Simulation summary

compound & symmetry & theory & remark & formation energy per atom [eV per atom] \\
\hline
BaCaLaNbO6 & Cm & r2SCAN+D3(BJ)-ATM & - & -3.3 \\
ScZnGa2 & R-3m & PET-MAD-S 1.6 (machine-learned potential) & - & -0.4 \\
Ga2AlP2As & Imm2 & mBEEF & - & -0.5 \\
LiLa2AuO2Se2 & P-4m2 & r2SCAN+D4 & - & -2.4 \\
ordered Mg0.5Cd0.25Zn0.25Se & R3m & MACE-MPA-0 (machine-learned potential) & - & -0.8 \\
SbPO4 & Cmcm & BLYP & doubtful: it includes the strain energy of another functional's geometry & -1.8 \\
MgCdTe2 & Cm & r2SCAN & - & -0.8 \\
Pt5AlGa & P4/mmm & r2SCAN & - & -0.6 \\
SnPb6S3Te4 & Cm & SCAN+rVV10 & doubtful: it includes the strain energy of another functional's geometry & -0.4 \\
Li3WO3F3 & R3 & r2SCAN & - & -2.8 \\
PdNiGe & P4/nmm & BEEF-vdW & - & -0.4 \\
NaCP & Cc & r2SCAN & - & 0.5 \\